Simulation summary

ZrNi3Zn2 (P-3m1), In substituting for Zn (next to 8 Ni), 6.25% In by DFT (r2SCAN) => density of electronic states g(E) within roughly 0.4 eV on either side of the Fermi level 0.623 states/eV per atom
BaRuRhP2 (I-4m2) by DFT (r2SCAN) => density of electronic states g(E) within roughly 0.4 eV on either side of the Fermi level 0.359 states/eV per atom
Hf2CoSi2 (C2/m) by DFT (PBEsol) => density of electronic states g(E) within roughly 0.4 eV on either side of the Fermi level 0.594 states/eV per atom
AgCu2GaS4 (No. 121), substitutional chlorine impurity at the sulfur site (Cl_{S}), on 1 of 16 sublattice sites by DFT (PBEsol) => density of electronic states g(E) within roughly 0.4 eV on either side of the Fermi level 0.564 states/eV per atom